ωB97M-V//ωB97X-D3(BJ) predicts that the gas-phase ion-pair formation e⁻ + C3H6 → allyl⁺ + H⁻ + e⁻ (parent molecule: propene, allyl: allyl radical) (remark: not checked against measurements) has a 0 K thermochemical threshold energy of 10.95 eV.
HSE06 predicts that nitrogen incorporated in place of oxygen in an amorphous In-Ga-O network (In-to-Ga ratio of 1 to 2) (at an O site with original bond lengths of 1.90, 1.90 and 1.97 Å (Ga–O) and 2.54 Å (In–O)) (remark: a learned potential made the glass; not checked against measurements, and a related check on crystals missed; one site in one model) has a ΔE for filling V_O with ½N$_{2}$ (q = 0 → -1, E$_{F}$ = E$_{CBM}$, negative if favorable) of -1.67 eV and a ΔE for filling V_O with ½N$_{2}$ (q = +2 → -1, E$_{F}$ = E$_{CBM}$, negative if favorable) of -1.68 eV.
RPBE gives Ta impurity at the bcc-Mo Σ11(113)[1$\bar{1}$0] STGB (solute concentration at the boundary of 1 atom/0.99 nm²) (remark: only its sign in r2SCAN was checked against measurements) a change in ideal work of separation per segregant atom, Rice-Wang thermodynamic model, segregant at its most favourable site on either fracture surface (negative if embrittling) of 0.46 eV.
transition-state theory on optB88-vdW//r²SCAN+rVV10 predicts that the reaction SiH2I2 → SiH2I* + I* at a full inhibitor layer of aniline (bound by aniline → C6H6N* + ½ H2; 5.4 per nm²), less one molecule per cell, on clean Cu(111) (1.48 nm² supercell, gas pressure 10 Pa) (remark: not checked against measurements; from a constrained structure, not a true saddle; the top may be a constrained point on the way into the layer; with estimated vibrations) has a log10(k/s⁻¹) from the adsorbed state at 400 °C of 8.9.
r²SCAN gives aluminum–iridium divacancy in hexagonal IrAl$_{3}$ (space group P6$_{3}$/mmc) (remark: this method missed its lab check on diffusion in compounds; a lower path may exist; may not be converged with the cell's size; the crystal distorts easily, so it may depend on the cell) a migration barrier along c of 3.77 eV and a diffusion barrier along [001] with the lowest metastable state along the pathway as the energy zero of 3.66 eV.
HSE06 ΔSCF on r²SCAN geometries gives Si on Al's site in α-Al2O3 (space group R-3c) (charge +1, atom: O with 1 Si at 1.76 Å and 3 Al at 1.90 to 2.10 Å, 1.8 Å from the defect) (remark: such values missed their lab check) a binding-energy shift of the O 1s photoemission peak from its position in the defect-free material of 0.83 eV.
CCSD(T)//ωB97X-D3(BJ) gives the gas-phase dissociation V(NMe2) → V + NMe2 (remark: not checked against measurements; a ground state's spin is unsure) an energy required to break the bond at T = 0 K of 2.98 eV.
r²SCAN gives CaPt2Ge2 (space group P4/nmm) (r2SCAN structure) a ballistic conductance per unit area across the (001) plane of 0.177 ×10¹⁵ S/m², a ballistic conductance per unit area across the (100) plane of 0.683 ×10¹⁵ S/m², a ballistic conductance per unit area across the (110) plane of 0.683 ×10¹⁵ S/m², a ballistic conductance per unit area across the (101) plane of 0.635 ×10¹⁵ S/m² and a ballistic conductance per unit area across the (111) plane of 0.656 ×10¹⁵ S/m².
r²SCAN ΔSCF on r²SCAN+rVV10 geometries gives an F atom (bonded to C; one of 6 alike) of intact adsorbed hexafluorobutadiene on bare Ir(111) (coverage 0.98 per nm²) (remark: not checked against measurements) a ΔE$_{B}$(F 1s) vs. C$_{4}$F$_{6}$(g) (F bound to C, 1.31 Å from its heavy neighbor) after adding the work function Φ of the adsorbate-free surface of -4.06 eV, an initial-state part of the F 1s shift (relative to F bonded to C in gaseous C4F6, 1.31 Å from its heavy neighbour, after adding the adsorbate-free surface's work function) of -1.42 eV and a final-state (screening) part of the F 1s shift (relative to F bonded to C in gaseous C4F6, 1.31 Å from its heavy neighbour, after adding the adsorbate-free surface's work function) of -2.64 eV.
r²SCAN+rVV10 gives the etch step *WBr3 + *Br → WBr4(g) (the W is an adatom, and takes Br from the terrace) on W(110) with 3.5 Br/nm² on the terrace (surface unit cell of 1.13 nm²) (remark: not checked against measurements; the open-shell product is less sure) an E$_{des}$ of the product from its lowest-energy adsorbed state found of 5.88 eV.
r²SCAN+rVV10 gives polar orthorhombic (Pca21) Hf0.75Zr0.25O2 (stress-free, one quasi-random Hf24Zr8O64 cell, lowest unconstrained path found for polarization reversal in 32 formula units) a V/N$_{cation}$ at the transition state of 33.02 Å^3 and a calculated bandgap energy (at the transition state) of 4.76 eV.
r²SCAN on r²SCAN+rVV10 geometries gives one N2 molecule in a-ZrO$_{2}$ (at one cell's limiting aperture, a ring window of 5 Zr and 5 O atoms, centered 1.2 Å from the closest atom of the undeformed glass, nearest contact N–O 2.21 Å) (remark: not checked against measurements; a learned potential made the glass; bonds of the glass change; for the intact gas, which may also react with the glass) a percolation barrier for permeation through the glass, measured from the free gas of 5.19 eV and a diffusion activation energy E$_{D}$ (maximum along the most favourable pathway through the glass, measured from the most stable site) of 3.88 eV.